DFT results

formula  symmetry  system  experiment  functional  result
K$_2$RuTaO$_6$  P4/mmm  -  -  r²SCAN  mass density 6.20 g/cc; signed distance to the hull of all other phases (positive above) 25 meV per atom; cohesive energy per atom 5.45 eV per atom
Cs$_2$HgMnCl$_6$  Fm-3m  -  -  r²SCAN  mass density 4.31 g/cc; signed distance to the hull of all other phases (positive above) 13 meV per atom; cohesive energy per atom 2.97 eV per atom
HgFeI$_4$  I-4  -  -  r²SCAN+U+rVV10  mass density 5.44 g/cc; signed distance to the hull of all other phases (positive above) 23 meV per atom
Li2Ca5  R-3m  -  -  r²SCAN+rVV10  mass density 1.35 g/cc; cohesive energy per atom 1.96 eV per atom; electronic density of states at the Fermi level N(E$_F$) 0.855 per eV per atom
CsNbNF$_3$  C2/m  -  -  r²SCAN  mass density 4.43 g/cc; signed distance to the hull of all other phases (positive above) -23 meV per atom; cohesive energy per atom 5.17 eV per atom
C$_2$N$_2$S$_2$ (thiocyanogen)  C2/c  -  -  r²SCAN+D4  mass density 1.68 g/cc; signed distance to the hull of all other phases (positive above) 555 meV per atom
Hg2B2O5  C2/c  -  -  r²SCAN+rVV10  mass density 6.59 g/cc; cohesive energy per atom 4.74 eV per atom
Si2O(BO3)2  P-3  -  -  r²SCAN  mass density 2.28 g/cc; signed distance to the hull of all other phases (positive above) 34 meV per atom; cohesive energy per atom 6.55 eV per atom
Be$_2$SbO$_2$  P2$_1$/c  -  -  r²SCAN+rVV10  mass density 3.79 g/cc; cohesive energy per atom 5.50 eV per atom
SnBr$_2$ (tin(II) bromide)  I4$_1$/amd  -  SnBr2 (Pnma): density 4.923 g/cm³, cohesive energy 2.71 eV per atom (heats of formation)  r²SCAN+rVV10  mass density 4.45 g/cc; cohesive energy per atom 2.91 eV per atom
Li$_3$TlHg$_2$Te$_4$  I-4m2  -  -  r²SCAN  mass density 6.43 g/cc; signed distance to the hull of all other phases (positive above) 22 meV per atom; cohesive energy per atom 2.33 eV per atom
LiVCl$_3$  P6$_3$/mmc  -  -  r²SCAN+U+rVV10  mass density 1.89 g/cc; signed distance to the hull of all other phases (positive above) 152 meV per atom
BeMoO$_4$ (beryllium molybdate)  F-43m  -  -  r²SCAN  mass density 2.38 g/cc; signed distance to the hull of all other phases (positive above) 13 meV per atom; cohesive energy per atom 5.82 eV per atom
Na2CdSe2  Ibam  -  -  r²SCAN+rVV10  mass density 4.10 g/cc; signed distance to the hull of all other phases (positive above) 38 meV per atom; cohesive energy per atom 2.83 eV per atom
Ho3Mg3CuAu2  P-62m  -  -  r²SCAN  mass density 8.71 g/cc; signed distance to the hull of all other phases (positive above) -11 meV per atom; electronic density of states at the Fermi level N(E$_F$) 0.65 per eV per atom
rock-salt silver(II) oxide  -  -  AgO (P21/c): density 7.4 g/cm³ (pycnometer)  PBE  mass density 8.07 g/cc; signed distance to the hull of all other phases (positive above) 159 meV per atom; cohesive energy per atom 2.76 eV per atom; electronic density of states at the Fermi level N(E$_F$) 0.70 per eV per atom
Na$_3$P (sodium phosphide)  Fm-3m  -  Na3P (P63/mmc): density 1.75 g/cm³ (X-ray density)  r²SCAN+rVV10  mass density 2.03 g/cc; signed distance to the hull of all other phases (positive above) 45 meV per atom; cohesive energy per atom 2.16 eV per atom
K$_2$NiO$_2$  Immm  -  -  r²SCAN+rVV10  mass density 3.91 g/cc; signed distance to the hull of all other phases (positive above) 9 meV per atom; cohesive energy per atom 3.83 eV per atom
TaCoB$_2$  Pnma  -  -  PBE  mass density 11.34 g/cc; cohesive energy per atom 7.07 eV per atom; electronic density of states at the Fermi level N(E$_F$) 0.35 per eV per atom
Ba3UO6  Fm-3m  -  -  r²SCAN  mass density 6.45 g/cc; signed distance to the hull of all other phases (positive above) 147 meV per atom; cohesive energy per atom 6.01 eV per atom
LaRhBiSb  P4/nmm  -  -  r²SCAN  mass density 9.02 g/cc; signed distance to the hull of all other phases (positive above) 32 meV per atom; cohesive energy per atom 4.44 eV per atom; electronic density of states at the Fermi level N(E$_F$) 0.60 per eV per atom
Ni$_2$BeAl  Fm-3m  -  -  r²SCAN  mass density 6.15 g/cc; signed distance to the hull of all other phases (positive above) 61 meV per atom; cohesive energy per atom 4.68 eV per atom; electronic density of states at the Fermi level N(E$_F$) 0.51 per eV per atom
HfMoSi  Pnma  -  -  r²SCAN  mass density 10.18 g/cc; cohesive energy per atom 6.29 eV per atom; electronic density of states at the Fermi level N(E$_F$) 0.38 per eV per atom
RbTaN$_2$  R-3m  -  -  r²SCAN  mass density 8.39 g/cc; signed distance to the hull of all other phases (positive above) 193 meV per atom; cohesive energy per atom 5.46 eV per atom
LaMn$_2$Al$_2$B  P4/mmm  without spin polarization  -  PBE  mass density 5.52 g/cc; cohesive energy per atom 4.49 eV per atom; electronic density of states at the Fermi level N(E$_F$) 0.95 per eV per atom
VCo$_2$B$_4$  P4$_2$/mmc  -  -  r²SCAN  mass density 6.56 g/cc; signed distance to the hull of all other phases (positive above) -5 meV per atom; cohesive energy per atom 6.07 eV per atom; electronic density of states at the Fermi level N(E$_F$) 0.32 per eV per atom
CsNbI$_3$  P6$_3$/mmc  -  -  r²SCAN+rVV10  mass density 5.24 g/cc; signed distance to the hull of all other phases (positive above) 56 meV per atom; cohesive energy per atom 3.42 eV per atom
gamma-iron orthosilicate  -  -  density 4.848 g/cm³ (spinel, from X-ray cell)  r²SCAN+U  mass density 4.82 g/cc; signed distance to the hull of all other phases (positive above) 16 meV per atom
Sr$_2$Pm$_4$H$_2$O$_7$  C2/m  -  -  r²SCAN  mass density 6.10 g/cc; signed distance to the hull of all other phases (positive above) 84 meV per atom
Li$_2$HfI$_6$  R-3  -  -  r²SCAN+rVV10  mass density 5.20 g/cc; cohesive energy per atom 3.24 eV per atom
KMn$_2$Cl$_6$  I-42m  -  -  r²SCAN+U  mass density 2.63 g/cc; signed distance to the hull of all other phases (positive above) 62 meV per atom; electronic density of states at the Fermi level N(E$_F$) 0.14 per eV per atom
Sr$_3$AsN  Pnma  -  -  r²SCAN+rVV10  mass density 4.49 g/cc; signed distance to the hull of all other phases (positive above) -95 meV per atom; cohesive energy per atom 3.88 eV per atom